Calculated properties

Calculations on Zn2Ga3AlO8 (R-3m) ([1-100], [0001] shear strain component = +3.6%) with HSE06@PBE yield a calculated electronic band gap of 4.64 eV. With MN12-SX, we obtain for Mg2HfGeO6 (R3) (+1.2% uniaxial strain along [0001]) a calculated electronic band gap of 5.80 eV.